Simulation summary

crystal, space group, theory, lowest optical phonon at the zone centre (negative if imaginary) [cm⁻¹]
CaMgAg4Si2S8, Amm2, PET-OMat-S (machine-learned potential), 31.10